{"formula": "NaO₃Cl", "sg": "P2₁/m", "xc": "PBEsol", "ρ_calc [g/cm³]": 2.538, "avg. NN distance r_NN [Å]": 1.689, "unit-cell parameter a [Å]": 4.174, "lattice constant b [Å]": 5.366, "cell length c [Å]": 6.463, "β (conventional cell) [deg]": 105.9, "measured": "NaO3Cl (cubic, P213): density = 2.488 g/cm³"}